formula  case  theory  remark  result
clean RuAl(110) slab  reacted GeCl4 (split into ClGe (on Ru) and 3 × Cl (on Al and Ru)), adsorption density 1.00 nm⁻²  r2SCAN on r2SCAN+rVV10 geometries  other products may be lower  work function of the adsorbate-covered surface 5.11 eV
clean Pt(111)  dichlorobis(cyclopentadienyl)hafnium adsorbed, surface cell area 1.07 nm²  transition-state theory on r2SCAN+rVV10  a lower, reacted state exists; its electronic state is in doubt  activation energy for molecular desorption from the Arrhenius equation at 250 °C 1.57 eV; log10 of the prefactor of molecular desorption in s⁻¹ at 250 °C 18.1; log10 of the rate coefficient for molecular desorption in s⁻¹ at 150 °C -0.7; log10 of the rate coefficient for molecular desorption in s⁻¹ at 250 °C 2.9; log10 of the rate coefficient for molecular desorption in s⁻¹ at 350 °C 5.3; log10 of the rate coefficient for molecular desorption in s⁻¹ at 450 °C 7.1
gas-phase dissociation BMe2(OCH2CF3) → BMe(OCH2CF3) + CH3  -  ωB97M-V//ωB97X-D3(BJ)  not checked against measurements  ΔE_diss(0 K) 4.51 eV
monoclinic Hf₀.₅Zr₀.₅O₂ (P21/c) missing 1.56% of its O atoms, with the resulting vacancies uncompensated  epitaxially strained to the (111) plane of the polar phase at -2% biaxial strain, in its own lowest-energy orientation, single Hf₁₆Zr₁₆O₆₃ SQS  GGA-PBEsol  not checked against measurements; the monoclinic phase is strongly distorted  smallest pseudocubic lattice constant 5.036 Å; middle pseudocubic lattice parameter 5.155 Å; longest pseudocubic lattice parameter 5.345 Å